Computed values

Task: estimate the PBEsol result for a sheet of PbSn3O4 (+2.4% uniaxial strain along a shortest lattice vector, other dimensions held) (remark: doubtful).
Answer: electron affinity 2.10 eV

Q: What does rSCAN give for a nanosheet of BiSbS3 (remark: doubtful)?
A: The electron affinity is 5.27 eV.

Q: What does r2SCAN give for a nanosheet of ordered InTe0.25Se0.25S0.5 (+1% in-plane uniaxial strain perpendicular to the shortest lattice vector) (remark: doubtful)?
A: The electron affinity is 4.39 eV.

Task: estimate the PBE result for a nanosheet of tin(II) selenide (strained +1% along both in-plane axes) (remark: doubtful: the k-points may have missed a band edge, or a crossing of bands).
Answer: electron affinity 3.40 eV

Task: estimate the PBEsol result for a nanosheet of ordered GeS0.5Se1.5 (fixed Sn2SSe3 cell) (remark: doubtful).
Answer: electron affinity 6.12 eV

Q: What does r2SCAN give for a nanosheet of Ge2MoCrTe6?
A: The electron affinity is 4.76 eV.

Q: What does PBE give for a sheet of GeSc2Te4?
A: The electron affinity is 4.48 eV.

Q: What does PBE give for a sheet of BiSbIBr5 (+0.75% biaxial strain in its plane) (remark: doubtful)?
A: The electron affinity is 4.37 eV.

Task: estimate the HSE06 result for a nanosheet of HfZrSnS6.
Answer: electron affinity 5.71 eV

Task: estimate the HSE06 result for a nanosheet of GeBi2Te4.
Answer: electron affinity 4.08 eV

Task: estimate the r2SCAN result for a nanosheet of ordered W0.5Mo0.5S1.25Se0.75 (+3.6% in-plane uniaxial strain perpendicular to the shortest lattice vector) (remark: doubtful).
Answer: electron affinity 4.03 eV

Task: estimate the HSEsol result for a nanosheet of GeSb2S4 (remark: doubtful).
Answer: electron affinity 5.97 eV